First-principles data

triclinic Gd<sub>2</sub>Te<sub>4</sub>SO<sub>14</sub> (P-1, triclinic) by r2SCAN meta-GGA → zz component of the S electric-field-gradient tensor in its principal axis system -1.39 ×10²¹ V/m², η of the EFG at S 0.64, magnitude of the S quadrupole coupling constant 2.33 MHz, highest pure quadrupole resonance frequency of sulfur 1.24 MHz
orthorhombic SrGdAgTe<sub>3</sub> (Cmcm, orthorhombic) by r2SCAN+rVV10 → electron band mass 0.82 mₑ
KNbMoO6 (P3) by r2SCAN meta-GGA → mean Bader basin volume V<sub>Bader</sub> of K 20.5 Å^3, mean Bader basin volume V<sub>Bader</sub> of Nb 9.6 Å^3, mean Bader basin volume V<sub>Bader</sub> of Mo 8.9 Å^3, mean Bader basin volume V<sub>Bader</sub> of O 16.6 Å^3
orthorhombic Pt<sub>3</sub>In<sub>2</sub>Sb (Cmcm, orthorhombic) by r2SCAN meta-GGA → R(450 nm) 50 %, R(550 nm) 56 %, R(633 nm) 60 %, R(650 nm) 61 %
AgGa (Pnma) by r2SCAN meta-GGA → PDOS(E<sub>F</sub>) of silver 4d orbitals per eV per atom of Ag 0.045, PDOS(E<sub>F</sub>) of gallium 4s orbitals per eV per atom of Ga 0.077, PDOS(E<sub>F</sub>) of gallium 4p orbitals per eV per atom of Ga 0.28
SrAg2Ta2O7 (Immm) by r2SCAN shifted to the HSE06 gap → lowest photon energy with direct absorption coefficient α<sub>dir</sub> ≥ 1 μm⁻¹ 2.99 eV, calculated E<sub>onset</sub> − E<sub>g</sub> 0.35 eV, lowest photon energy with direct absorption coefficient α<sub>dir</sub> ≥ 10 μm⁻¹ 5.10 eV, direct absorption coefficient at 589 nm 0.00 per μm, ideal PCE at 0.5 μm absorber thickness (direct transitions only) 4.7 %
cubic YRhIrIn (F-43m, cubic) by r2SCAN meta-GGA → R(450 nm) 47 %, R(550 nm) 48 %, R(633 nm) 53 %, R(650 nm) 54 %
Ti5Re4Rh (P4/mmm) by r2SCAN meta-GGA → plasma energy ħω_p 5.11 eV, rms electron group velocity at E<sub>F</sub> 5.33 ×10⁵ m/s, figure of merit ρ<sub>0λ</sub> 10.7 ×10⁻¹⁶ Ω m², ħω_p,min 3.68 eV, ω<sub>p</sub>,max 5.70 eV, resistivity scaling figure of merit ρλ for the best axis 8.62 ×10⁻¹⁶ Ω m²